Q: What does optB86b-vdW give for a (0001)-cut slab of Mg3Cd (about 10 Å thick, with Pb for the outermost Cd) (remark: doubtful)?
A: The density of states within about 0.2 eV of the Fermi level is 0.412 states/eV per atom.